Calculated properties

Compound; Theory; Remark; Co-C distance in the transition state (breaking bond) [Å]; C-O distance in the transition state (forming bond) [Å]; Magnitude of the transition state's imaginary frequency (rigid slab) [cm-1]; Net Bader charge on the adsorbate in the transition state [e]; Zero-point correction to the forward barrier [eV]
Co(CH2CHCH2)(CO)3* + O* -> Co(CH2CHCH2)(CO)2* + CO2* on Co (0001); rev-vdW-DF2; "the saddle is only one stage's, and another may be higher; DFT didn't follow the whole path"; 1.91; 1.71; 397; -1.74; 0.01